r2SCAN on HSE06 geometries run on aluminium nitride (AlN), titanium-silicon pair (Ti_{Al}–Si_{Al}), charge -1, spin 3/2, about C1 symmetry, nucleus: Al with 4 N at 1.80 to 1.90 Å, 3.19 Å from the atom with the most spin (remark: the isotropic part lacks core polarization) finished: a_iso(²⁷Al) = 16.2 MHz, axial part b of the aluminum-27 hyperfine interaction (A∥ = A_iso + 2b) = 0.79 MHz
PBEsol on HSE06 geometries run on alpha-Al2O3 [R-3c], C on O's site next to Ca on Al's site, charge 0, spin 1/2, about C1 symmetry, nucleus: Al with 5 O at 1.77 to 2.20 Å and 1 C at 1.94 Å, 1.94 Å from the atom with the most spin (remark: this charge is never the stable one; the isotropic part lacks core polarization) finished: a_iso(²⁷Al) = 95.2 MHz, axial part b of the aluminum-27 hyperfine interaction (A∥ = A_iso + 2b) = 8.99 MHz